Calculated properties

Mg on In's site next to a vacancy of P in zinc-blende InP (space group F-43m) (charge +2, atom: P with 1 Mg at 2.44 Å and 3 In at 2.53 to 2.57 Å, 2.4 Å from the defect) was studied in HSE06 ΔSCF on r²SCAN geometries (remark: such values missed their lab check, which had only other elements; one k-point can split like atoms by about 0.3 eV), where its P 2p core-level shift relative to the perfect crystal equals 0.11 eV.
Ru on Ga's site in zinc-blende GaP (space group F-43m) (charge +1, atom: P with 1 Ru at 2.27 Å and 3 Ga at 2.41 Å, 2.3 Å from the defect) was studied in HSE06 ΔSCF on r²SCAN geometries (remark: such values missed their lab check, which had only other elements; one k-point can split like atoms by about 0.3 eV), where its P 2p core-level shift relative to the perfect crystal equals 0.58 eV.